r2SCAN gives Ti3HfCN3 (I4mm) a computed band gap of 0.00 eV. optB86b-vdW predicts that B2 RhGa (Pm-3m) has a computed band gap of 0.00 eV. evGW0@PBEsol predicts that AuGaSe2 (C2) (on the lattice of AuInSe2) has a computed band gap of 1.08 eV. DD-r²SCANH gives Y2S3 (P-3m1) a computed band gap of 3.41 eV. In the lab, Y2S3 (monoclinic, P21/m) shows a band gap of 2.58 eV. HSE06+D3(BJ) gives TeSe3O8 (Ama2) (-1% uniaxial strain along [010]) a computed band gap of 4.65 eV. HISS predicts that MgPb3O4 (P-43m) has a computed band gap of 1.13 eV. HSE06 gives YZrAs (I4/mmm) a computed band gap of 0.00 eV. HSE06 gives Mg6GeO8 (Fm-3m) (at 12 GPa) a computed band gap of 6.70 eV.